Calculated properties

Crystal  Case  Functional  Remark  Result
α-cristobalite SiO2(101) slab bearing 4.9 single silanols (≡Si-OH) per square nanometer of surface  band of the antisymmetric N-H stretch of NH2 bonded to Hf (one mode per cell) at the reacting site after the step O-HfBr3* + NH3 → O-HfBr2(NH2)* + HBr (earlier: HfBr4 binds at O-H and loses Br as HBr), cell area 1.6 nm²  PBEsol  another conformer than in r2SCAN+rVV10; the product may have lower forms  mean length of the bonds involved in the stretch 1.025 Å
Si(110) with adsorbed H covering the rest of the surface  band of the Si-H stretch of SiH bonded to three Si (2 modes per cell) beside the reacting site before the step SiH2Cl2(g) → SiH2Cl* + Cl* (at two bonded surface atoms (bare Si and bare Ge)), cell area 1.3 nm²  r2SCAN+rVV10  -  mean length of the bonds involved in the stretch 1.496 Å; Cartesian interatomic force constant along the bond 15.7 eV/Å²